Computed values

Formula, Case, Theory, Remark, Mo–N distance between the reacting atoms in the transition state [Å], Mo–W distance between the reacting atoms in the transition state [Å], N–W distance between the reacting atoms in the transition state [Å]
W(110) (clean surface), "reaction Mo(NtBu)2(NMe2)2 → Mo(NtBu)2(NMe2)* + NMe2* (Mo(NtBu)2(NMe2)2 = bis(tert-butylimido)bis(dimethylamido)molybdenum) at a full inhibitor layer of aniline (bound by aniline → C6H6N* + ½ H2; 2.7 per nm²), less one molecule per cell,, in-plane cell area 1.48 nm²", r2SCAN+rVV10, an unconfirmed saddle, 2.86, 3.82, 2.19